Simulation summary

formula  symmetry  case  method  remark  conduction-band effective mass [m₀]  experiment
barium aluminum zirconium oxide BaAl$_2$ZrO$_6$  No. 155  at 12 GPa  r2SCAN meta-GGA  -  1.46  -
beryllium cadmium mercury selenide BeCdHgSe$_3$  No. 156  -1% biaxial strain in the (0001) plane  MVS  -  0.16  -
beryllium cadmium mercury sulfide BeCdHgS$_3$  No. 156  -  mTASK  -  0.23  -
krypton  No. 225  at 8 GPa  r²SCAN+D3(BJ)  -  0.34  Kr (solid, Fm-3m) at ambient pressure: electron mass 0.5 m_e (from Wannier series of methyl iodide impurity, impurity absorption spectra)
lead cadmium sulfide Pb$_3$Cd$_2$S$_5$  No. 139  -0.75% biaxial strain in the (100) plane  DFT (PBEsol)  doubtful  0.24  -
51R-silicon carbide  -  +2.4% uniaxial strain along [0001]  DFT (PBEsol)  doubtful  0.50  unstrained SiC (α, P63mc): electron mass 0.6 m_e (averaged effective mass)
lutetium scandium aluminum oxide Lu$_2$ScAlO$_6$  No. 12  +3% uniaxial strain along [010], other dimensions held  r²SCAN+D3(BJ)-ATM  -  0.60  -
BaFeSeO₆  P312, no. 149  -  rSCAN  doubtful  5.49  -